First-principles data

[rev-vdW-DF2//r2SCAN+rVV10] α-cristobalite SiO₂(101) surface with 4.9 single silanol groups/nm², reaction O-Ti(C5Me5)(OMe)2* + H2O → O-Ti(C5Me5)(OH)(OMe)* + MeOH (co-reactant's ligand exchange; following O-H* + Ti(C5Me5)(OMe)3 → O-Ti(C5Me5)(OMe)2* + MeOH; the grafted Ti is bonded to one O of the surface), simulation box cross-sectional area: 1.63 nm2 (remark: not checked against measurements): adsorption energy before reaction (negative if bound) = -0.68 eV, reaction energy (from the separated reactants to the separated products) = 0.20 eV, reaction energy (from the separated reactants to the separated products, at the best site found) = -0.01 eV, reaction energy (from the separated reactants to the adsorbed products, before desorption) = 0.03 eV, desorption energy of the gaseous product = 0.17 eV